Computed values

Within HSE06, the (Nb_Hf + In_Hf) complex in monoclinic HfO2 (P21/c, no. 14) (charge -1, spin 1/2, about C1 symmetry, nucleus: Hf with 7 O at 2.05 to 2.25 Å, 3.3 Å from the atom with the most spin) is found to have a net spin on the atom (in its Voronoi cell) of 0.000 electrons and a net d spin on the atom (in its PAW sphere) of -0.001 electrons. The Fe_Si defect in zinc-blende SiC (3C polytype, charge -1, spin 5/2, about Td symmetry, nucleus: Fe with 4 C at 2.00 to 2.01 Å, part of the defect and with the most spin) was studied in HSE06, where its net spin on the atom (in its Voronoi cell) equals 3.949 electrons, its net s spin on the atom (in its PAW sphere) equals 0.022 electrons, its net p spin on the atom (in its PAW sphere) equals 0.139 electrons and its net d spin on the atom (in its PAW sphere) equals 3.643 electrons.